When Pt2AgGa in I4/mmm is calculated with WC, the frequency of the lowest Γ-point optical mode (negative values denote imaginary frequencies) is 101.4 cm-1. We ran PBEsol on VFeRhPt in #47 (-0.5% uniaxial strain along [001]) (remark: doubtful) and found that its frequency of the lowest Γ-point optical mode (negative values denote imaginary frequencies) is 103.2 cm-1. When InAl₂NAs₂ in #44 (-1.5% biaxial strain in the (100) plane) is calculated with r2SCAN, the frequency of the lowest Γ-point optical mode (negative values denote imaginary frequencies) is 104.7 cm-1. We ran HSE06 on Tl₃In₂Cl₂Br₃ in #8 (+1.2% biaxial strain in the (001) plane) and found that its frequency of the lowest Γ-point optical mode (negative values denote imaginary frequencies) is 22.46 cm-1. We ran PET-MAD-S 1.6+D3(BJ) (machine-learned potential) on InGaSSe in P63mc and found that its frequency of the lowest Γ-point optical mode (negative values denote imaginary frequencies) is 19.66 cm-1. When Zr₂NbPd in #123 is calculated with MACE-MPA-0 (machine-learned potential), the frequency of the lowest Γ-point optical mode (negative values denote imaginary frequencies) is 105.4 cm-1. When ordered In₀.₂₅Ga₀.₅Al₀.₂₅As in #25 (+2.4% biaxial strain in the (100) plane) is calculated with PBEsol, the frequency of the lowest Γ-point optical mode (negative values denote imaginary frequencies) is 53.40 cm-1. We ran PBEsol on low-pressure Mg₃BN₃ (-1.5% uniaxial strain along [1-100]) and found that its frequency of the lowest Γ-point optical mode (negative values denote imaginary frequencies) is 47.23 cm-1. We ran PBEsol on Zn₃HfTi₂N₆ in #12 and found that its frequency of the lowest Γ-point optical mode (negative values denote imaginary frequencies) is -102.6 cm-1. When BaCaIrAgN in #74 (-0.5% biaxial strain in the (001) plane) is calculated with r2SCAN, the frequency of the lowest Γ-point optical mode (negative values denote imaginary frequencies) is 12.13 cm-1. We ran PBEsol on CsCaScF₆ in #174 and found that its frequency of the lowest Γ-point optical mode (negative values denote imaginary frequencies) is 67.86 cm-1, its ⟨ε_∞⟩ is 2.798, its direction-averaged n(0) is 1.673 and its Δn (n_e − n_o) is 0.073. When LuLi₂GaS₄ in #82 is calculated with PET-OMat-S (machine-learned potential), the frequency of the lowest Γ-point optical mode (negative values denote imaginary frequencies) is 87.34 cm-1. We ran HSE06 on Rb2CsKAg4Se4 in C2/m and found that its frequency of the lowest Γ-point optical mode (negative values denote imaginary frequencies) is 36.30 cm-1. When BeSe in #129 is calculated with r2SCAN+D3(BJ), the frequency of the lowest Γ-point optical mode (negative values denote imaginary frequencies) is 138.2 cm-1. We ran HSE06 on SrMgAgSn₂ in #119 and found that its frequency of the lowest Γ-point optical mode (negative values denote imaginary frequencies) is 43.71 cm-1. When gamma-Si₃N₄ in #227 (+3% biaxial strain in the (111) plane, other dimensions held) is calculated with PBEsol, the frequency of the lowest Γ-point optical mode (negative values denote imaginary frequencies) is 288.3 cm-1.